amorphous HfO2 with 6.7 OH per nm², reaction Hf(NMe2)4 → HfC8H24N4(H)* (in which the surface's O-H bond parts, with what it took from the surface in brackets; Hf(NMe2)4 = tetrakis(dimethylamido)hafnium) at a full inhibitor layer of HCOOH (bound by HCOOH + OH* → CHO2* + H2O; 6.7 per nm²), less one molecule per cell,, 1.19 nm² cell, gas at 10 Pa by transition-state theory on rev-vdW-DF2//r2SCAN+rVV10 (remark: not checked against measurements; an unconfirmed saddle; one patch of a glass that a learned potential made; with estimated vibrations) => log10 of the rate constant from the adsorbed state in s⁻¹ at 250 °C 4.9